crystal & space group & case & method & tensile surface stress τ averaged over in-plane directions [N/m] \\
\hline
Hf$_2$ZrN(100) surface & Cmmm & terminated by Hf$_2$ZrN over Hf$_2$ZrN & DFT (r2SCAN) & 3.1 \\
La$_3$Cu(010) surface & Cmcm & terminated by La over 2 La & DFT (r2SCAN) & 0.2 \\
GdCoSi(103) surface & P4/nmm & terminated by Gd$_{0.5}$Si$_{0.5}$ (out of GdCoSi) over 0.5 Co (out of GdCoSi), GdCo$_{0.5}$Si (out of GdCoSi), Gd$_{0.5}$CoSi$_{0.5}$ (out of GdCoSi) and GdCoSi & DFT (r2SCAN) & 0.2 \\
ZrNiSi(001) surface & Pnma & terminated by Zr over Si & DFT (r2SCAN) & 2.6 \\
SrGaH5 & Pnma & (101) surface, ending in half a plane of H over 2 H, GaH, half a plane of H and Ga & DFT (r2SCAN) & 0.5 \\
simple cubic Po(110) surface & - & terminated by a half layer of Po over Po & r2SCAN+rVV10 & 0.6 \\
MgB4 & Pnma & (100) surface, ending in MgB over 2 B & DFT (r2SCAN) & -2.1 \\
BaAl$_2$(111) surface & Fd$\bar{3}$m & terminated by a half layer of Al over Ba & DFT (r2SCAN) & -0.4 \\
Pd6Te & R-3m & (01-12) surface, ending in Pd over Pd, Pd and Te & DFT (r2SCAN) & 0.5 \\
CaZn$_2$(101) surface & Imma & terminated by Ca over 2 Zn & DFT (r2SCAN) & 0.4 \\
NiCu(10$\bar{1}$1) surface & R$\bar{3}$m & terminated by Cu over Ni & DFT (r2SCAN) & 1.5 \\
BaBiO(BO$_3$) & Pnma & (001) face, terminated by Ba over 2 O & DFT (r2SCAN) & 0.2 \\